formula; space group; system; functional; result
(100)-oriented Ag2AlGaAs2I2 surface; C2; 15.3-Å-thick slab; DFT-PBEsol; "mean distance to the closest neighbouring atom 2.498 Å; vertical distance between the film's topmost and bottommost nuclei 13.72 Å; closest atom–atom distance 2.349 Å"
(010)-oriented CsRbLu2Se4 surface; C2/m; 8.4-Å-thick slab; DFT-PBE; "mean distance to the closest neighbouring atom 2.918 Å; vertical distance between the film's topmost and bottommost nuclei 7.462 Å; closest atom–atom distance 2.663 Å"
(110)-oriented Ti2NbN3 surface; I4/mmm; 6.4-Å-thick slab; DFT-PBEsol; "mean distance to the closest neighbouring atom 2.045 Å; vertical distance between the film's topmost and bottommost nuclei 4.601 Å; closest atom–atom distance 1.975 Å"
(001)-oriented AlSc2N3 surface; Immm; 4.6-Å-thick slab; DFT-PBE; "mean distance to the closest neighbouring atom 2.096 Å; vertical distance between the film's topmost and bottommost nuclei 2.915 Å; closest atom–atom distance 2.071 Å"
SnGeH; -; isolated sheet, Cl-terminated in place of the outermost H; DFT-PBE; "mean distance to the closest neighbouring atom 2.409 Å; thickness between the outermost atoms 11.25 Å; distance from a substituted site to the nearest host atom in the film 2.189 Å"
(100)-oriented In3P2Sb surface; I-4m2; 10.8-Å-thick slab; DFT-PBEsol; "mean distance to the closest neighbouring atom 2.585 Å; vertical distance between the film's topmost and bottommost nuclei 9.569 Å; closest atom–atom distance 2.518 Å"
(010)-oriented Pb5Se2Te3 surface; C2/m; 12.6-Å-thick slab; DFT-PBEsol; "mean distance to the closest neighbouring atom 2.957 Å; vertical distance between the film's topmost and bottommost nuclei 9.780 Å; closest atom–atom distance 2.838 Å"
(010)-oriented beta-LiAsSe2 surface; -; 10.8-Å-thick slab; DFT-PBEsol; "mean distance to the closest neighbouring atom 2.454 Å; vertical distance between the film's topmost and bottommost nuclei 8.348 Å; closest atom–atom distance 2.328 Å"
CuAl; -; (110) surface slab, around 10 angstroms thick, outermost aluminum swapped out for gold; DFT-PBE; "mean distance to the closest neighbouring atom 2.572 Å; thickness between the outermost atoms 8.025 Å; distance from a substituted site to the nearest host atom in the film 2.628 Å"
epsilon-InSe; -; isolated sheet, 1-layer; PBE+D3(BJ); "mean distance to the closest neighbouring atom 2.656 Å; thickness between the outermost atoms 5.384 Å; lattice parameter along the a axis 4.013 Å"
rutile TiO2; P42/mnm; (001) surface, 8.8 Å film; DFT (LDA); "mean distance to the closest neighbouring atom 1.790 Å; vertical distance between the film's topmost and bottommost nuclei 7.478 Å; closest atom–atom distance 1.760 Å"
wurtzite BP; P63mc; (11-20) surface, 8.0 Å film; DFT-PBE; "mean distance to the closest neighbouring atom 1.913 Å; vertical distance between the film's topmost and bottommost nuclei 6.531 Å; closest atom–atom distance 1.865 Å"